{"compound": "AgTe3I", "space_group": "Pmna", "system": "Se substituting for Te (3-fold site), 1 in 24", "method": "hybrid DFT (HSE06)", "computed maximum gap around the Fermi energy [eV]": 1.699, "computed highest occupied to lowest unoccupied eigenvalue gap [eV]": 1.699}